Computed values

hcp titanium, -0.5% biaxial strain parallel to (0001) by MEAM (force field) → total energy per atom referenced to zero strain 0.580 meV atom⁻¹, avg. in-plane stress (+ = tension) -1.081 GPa
Rb2NaBiCl6 in P4/mmm, +1% biaxial strain in the (001) plane by DFT-PBE → total energy per atom referenced to zero strain 1.013 meV atom⁻¹, avg. in-plane stress (+ = tension) 0.532 GPa
orthorhombic Ce₂HfO₆ in Immm, [100] axis strained uniaxially by +2% by PET-OMat-S (machine-learned potential) → total energy per atom referenced to zero strain 2.500 meV atom⁻¹, uniaxial stress (+ tensile, − compressive) 3.178 GPa
monoclinic FeNi₃B₄ in Cm, strained +2.25% in shear between [010] and [001] by SevenNet-0 (machine-learned potential) → total energy per atom referenced to zero strain 0.996 meV atom⁻¹, shearing stress 1.772 GPa
trigonal ordered Mg₀.₂₅Zn₀.₇₅O in P3m1, (0001) in-plane biaxial strain of +2.4%, no out-of-plane cell relaxation by PET-OMAD-S+D3(BJ) (machine-learned potential) → total energy per atom referenced to zero strain 12.95 meV atom⁻¹, avg. in-plane stress (+ = tension) 7.116 GPa
W3MoO12 in P4mm, -1.6% biaxial strain in the (001) plane by DFT-PBE (remark: doubtful) → total energy per atom referenced to zero strain 9.240 meV atom⁻¹
tetragonal NiAl₇ in I4/mmm, +2.4% biaxial strain parallel to (001) by PET-OMAD-S (machine-learned potential) → total energy per atom referenced to zero strain 8.738 meV atom⁻¹, avg. in-plane stress (+ = tension) 3.659 GPa
tetragonal NaLaTi₂O₆ (sodium lanthanum titanate) in I-42m, +1.2% biaxial strain parallel to (001) by MS2 → total energy per atom referenced to zero strain 3.350 meV atom⁻¹, avg. in-plane stress (+ = tension) 3.991 GPa